Calculated properties

| compound | symmetry | functional | Mg quadrupolar coupling constant CQ (absolute value) [MHz] | Mg NQR frequency ν_NQR (highest line) [MHz] | EFG tensor eigenvalue Vzz for Tc [×10²¹ V/m²] | quadrupole asymmetry parameter for technetium | Tc quadrupolar coupling constant CQ (absolute value) [MHz] | Tc NQR frequency ν_NQR (highest line) [MHz] |
|---|---|---|---|---|---|---|---|---|
| TcMg2LiN4 | Pmn2_1 | r²SCAN | 2.81 | 0.829 | 2.91 | 0.91 | 9.07 | 1.41 |